PBEsol gives ordered Cd0.5Zn0.5WO4 (P2) a density ρ of 7.938 g/cc, an average distance from each atom to its closest neighbor of 1.892 Å, a lattice parameter a of 4.834 Å, a b of 5.839 Å, a unit cell dimension c of 4.992 Å and an interaxial angle β in the conventional cell of 91.01 °.

HSE06 gives a nanosheet of Cu2S4W (uniaxial strain of +4% in the sheet plane, transverse to the shortest primitive vector, no Poisson relaxation) an IP of 6.50 eV.

LDA gives HgMn4Pb (P-6m2) ((10-10) in-plane biaxial strain of +1.2%) a net magnetization of 0.04 μB per atom.

r²SCAN+D3(BJ) predicts that AsGa2InN2 (Cm) (remark: doubtful: it includes the strain energy of another functional's geometry) has a formation enthalpy of -0.30 eV per atom.

PBE predicts that Al2GaNiY (Pnma) has a highest spin moment of any atom of 0.000 μ_B.

PBE gives GaO3Sc (R3c) (uniaxial strain ∥ [11-20]: +1.6%) a mean ε_trans of -0.516 %.

PBEsol predicts that NOTa (C2/m) (uniaxial strain ∥ [010]: -0.5%) has an effective mass of electrons of 1.13 m0.

PBEsol gives Li5NCl2 (R-3m) (-1.5% uniaxial strain along [1-100]) a frequency of the lowest Γ-point optical mode (negative values denote imaginary frequencies) of 103.6 cm^-1, a mean clamped-ion dielectric constant of 3.737 and a mean long-wavelength refractive index of 1.933.

PBEsol predicts that YNbO4 (P2/c) (-1% biaxial strain in the (010) plane) (remark: without LO-TO splitting) has an ω_max(Γ) of 804 cm^-1. Measurements on unstrained YNbO4 (M fergusonite (monoclinic), C2/c) find a highest zone-centre phonon of 832 cm⁻¹ (Raman-active modes only, Raman spectroscopy).

PBEsol predicts that ordered Ga0.5Al0.5As (Cm) (uniaxial strain ∥ [100]: +0.8%) has a hole effective mass mh* harmonically averaged over directions of 0.152 m0, a ΔE vs. the undeformed cell of 0.533 meV per atom and a σ (uniaxial, tension positive) of 0.962 GPa.

MS2 predicts that CMoW (P3m1) (uniaxial strain ∥ [1-100]: -4.5%) has a calculated electronic band gap of 0.00 eV.

PET-OMat-S (machine-learned potential) gives MgSSe2Sn2 (P-3m1) (remark: without LO-TO splitting) an ω_max(Γ) of 244 cm^-1.